1. CdNa₆Ge₂(0 1 0) surface [C2/m], 10.4 Å thick: HSE12s (remark: doubtful: it includes the strain energy of another functional's geometry) surface formation energy 0.4 J m-2